{"formula": "trigonal TiPtS₂Se₂", "sg": "P3m1, no. 156", "xc": "PBE+D3(BJ)", "formation energy [eV per atom]": -0.8}
{"formula": "orthorhombic ordered WS₁.₅Se₀.₅", "sg": "Pmm2, no. 25", "case": "+2% [001] uniaxial strain", "xc": "optB86b-vdW", "calculated VBM–CBM gap [eV]": 0.8}
{"formula": "fluorite-type HgF₂", "case": "external pressure of 5 GPa", "xc": "PBE0@PBE", "calculated Eg (direct) [eV]": 3.732}
{"formula": "trigonal InGaNAs", "sg": "P3m1, no. 156", "xc": "MACE-MPA-0 (machine-learned potential)", "bulk modulus B0 [GPa]": 72}
{"formula": "Na2LaYO4", "sg": "C2/m", "case": "-2% uniaxial strain along [100]", "xc": "PBEsol", "hole conductivity effective mass (directional harmonic mean) [mₑ]": 1.429, "strain energy per atom [meV/atom]": 1.669, "tension-positive uniaxial stress [GPa]": -1.795}
{"formula": "orthorhombic Ag₄In", "sg": "Ccce, no. 68", "xc": "PBE", "a-axis lattice constant [angstrom]": 5.799, "unit cell dimension b [angstrom]": 14.72, "unit cell dimension c [angstrom]": 4.949, "mass density [g cm⁻³]": 8.587, "mean NN distance [angstrom]": 2.832}
{"formula": "NiAs-type MnSb", "case": "(0001) in-plane biaxial strain of +2%", "xc": "SevenNet-0 (machine-learned potential)", "strain energy per atom [meV/atom]": 5.055, "direction-averaged in-plane stress σip (positive for tension) [GPa]": 2.001}
{"formula": "rhombohedral Ag₄AsF", "sg": "R3̄m, no. 166", "xc": "PBE+D3(BJ)", "mean atomic volume [Å^3/atom]": 17}